First-principles data

Within PBEsol, CNVZr (No. 51) is found to have a V/N of 10.5 Å³/atom. Within PBEsol, BaGe₂Ni₂Si₂SrZn₂ (No. 21) (1/1 superlattice) is found to have a V/N of 18.3 Å³/atom. Within PET-OMAD-S (machine-learned potential), Ag4InBi (F-43m) is found to have a V/N of 20.1 Å³/atom. Within r2SCAN, Ir₅Ta₆W (No. 65) is found to have a V/N of 16.1 Å³/atom. Within r2SCAN+rVV10, CrHf₂Zn (No. 123) is found to have a V/N of 17.0 Å³/atom. Within PBEsol, AlAuPt (No. 65) (1/1 superlattice) is found to have a V/N of 15.3 Å³/atom. Within r2SCAN, Ti2Fe2Ir2AlGa (P-4m2) (1 + 1 superlattice) is found to have a V/N of 13.2 Å³/atom. CoNbTa (No. 125) (2/2 superlattice) was studied in PET-OMat-S (machine-learned potential), where its V/N equals 15.6 Å³/atom.